First-principles data

According to r2SCAN+rVV10, Cs₂MgTe₂ (#115) has a theoretical E_gap of 1.6 eV.